crystal & symmetry & functional & mixing energy relative to Ru₄GeSn₃ and Os₄GeSn₃ in the R3 structure [meV per atom] \\
\hline
RuOs₃GeSn₃ & P1 & DFT-PBEsol & -5.903 \\